Crystal  Case  Method  Remark  Log10 of the equilibrium fractional coverage by the intact molecule, ignoring reactions (250 °C)
methylated a-SiO2 (SiOCH model) with 2.8 Si-CH3 and 1.4 OH per nm²  bis(cyclopentadienyl)dimethylhafnium adsorbed, 1.45 nm² slab cell, gas phase at 10 Pa  transition-state theory on ωB97M-V//r2SCAN+rVV10  not checked against measurements; one patch of a glass that a learned potential made; the slab may have a lower form  -7.1
amorphous Si3N4 with 4.3 NH2 and 4.3 NH per nm², carrying the product of N-H* + Mo(NtBu)2(NMe2)2 → N-Mo(NtBu)2(NMe2)* + HNMe2  H2 adsorbed, 2.33 nm² cell, gas at 10 Pa  transition-state theory on rev-vdW-DF2//r2SCAN+rVV10  not checked against measurements; one patch of a glass that a learned potential made; the slab has a lower form  -7.7
clean (0001) facet of Ru  tetraisopropoxohafnium adsorbed on a full inhibitor layer of butanethiol (bound by BuSH → C4H9S* + ½ H2; 5.7 per nm²), less one molecule per cell,, 1.57 nm² slab cell, gas phase at 10 Pa  transition-state theory on optB88-vdW//r2SCAN+rVV10  not checked against measurements; with estimated vibrations  -3.6